First-principles data

r²SCAN gives a (110)-oriented Ti2MoSb surface [P4/mmm] (film thickness 9.6 Å) a surface energy σ of 1.33 J/m^2.

r²SCAN gives a (11-20)-oriented Hf2CSn surface [R3m] (film thickness 6.6 Å) a surface energy σ of 2.17 J/m^2.

PET-MAD-S 1.6 (machine-learned potential) predicts that a (110)-oriented Tl2S2Te surface [Cmc21] (film thickness 17.8 Å) has a surface energy σ of 0.22 J/m^2.

BEEF-vdW gives a (110)-oriented RuCuAl2 surface [Fm-3m] (film thickness 8.4 Å) (remark: doubtful: it includes the strain energy of another functional's geometry) a surface energy σ of 1.45 J/m^2.